Calculated properties

formula	system	functional	remark	⁶⁷Zn C_Q [MHz]	quadrupolar asymmetry parameter ηQ
amorphous InGaZnO4 of low density (5.24 g/cm³)	Zn atom (bonded to 4 O at 1.96 to 2.08 Å), defect-free, quenched sample 2	r2SCAN meta-GGA	such values missed their lab check; a learned potential made the glass	25.7	0.13